DFT results

Compound  Symmetry  Case  Method  Remark  Result
Mg-Au-Sn compound MgAu₂Sn  P4/mmm  In substitutional on Au, substituted fraction x = 1/16  r2SCAN  -  ΔE_sub 0.67 eV
Cd4Hg3Se3Te4  Cm  neutral Cd vacancy (site 3 of 4), 42-atom cell, from the pure elements  r2SCAN+SOC  doubtful: it includes the strain energy of another functional's geometry  E_form 3.09 eV